Computed values

[r2SCAN with independent particles and HSE06's gap] MgBeSi2C3 (space group P6_3/mmc), gap: HSE06, wavelength: 589, thickness: 500: polarization anisotropy of the absorption onset = 0.59 eV, abs. coeff. (589 nm) = 0.00 per μm, photovoltaic efficiency limit for an absorber thickness of 500 nm = 0.2 %, independent-particle electronic dielectric constant = 6.87
[PBE] ZnPdCl5 (space group I-4), wavelength: 633, thickness: 10: smallest principal plasma frequency ħω_p = 0.15 eV, transparency bandwidth above the lowest plasmon energy = 2.34 eV, 633 nm reflectivity = 32 %, quasi-static Q_LSPR (−ε1/ε2) at 633 nm = 0.00, CIE 1976 lightness (L*) = 59, color coordinate a* = 3
[r2SCAN] MgGeO3 (space group Pmma): net spin moment = 0.00 μ_B/atom
[a fit to the RPA's screening (on r2SCAN's bands)] CaPb3F8 (space group Pm-3m): range-separation parameter of the model dielectric function = 1.31 Å⁻¹
[HSE06] KFeSe2 (space group C2/m): calculated energy gap = 2.14 eV
[r2SCAN+rVV10 with independent particles and G0W0's gap] Li2TiS3 (space group Fddd), gap: G0W0, wavelength: 589, thickness: 500: polarization anisotropy of the absorption onset = 0.07 eV, abs. coeff. (589 nm) = 2.65 per μm, photovoltaic efficiency limit for an absorber thickness of 500 nm = 18.7 %, independent-particle electronic dielectric constant = 8.59
[r2SCAN+D4] GaH2Br5 (space group P1): cell volume per atom = 27.8 Å3/atom
[r2SCAN+rVV10] KI (space group Fm-3m): net spin moment = 0.00 μ_B/atom